Calculated properties

S vacancy near the a-HfO2/monolayer-WS2 interface, z = 1.5 Å into the ML WS2 from interface 2, site with 3 W nearest neighbours by HSE06+D3(BJ) (remark: one site in one model; one charge is only metastable; this method missed its lab check) → vertical level above valence band of monolayer WS2 (charge -1 to -2) 2.40 eV, relaxation energy after the vertical transition (charge -1 to -2) 0.23 eV, vertical level above valence band of monolayer WS2 (charge -2 to -1) 1.93 eV, relaxation energy after the vertical transition (charge -2 to -1) 0.24 eV, mass-weighted displacement ΔQ between the charge states (-1/-2) 6.9 amu^½ Å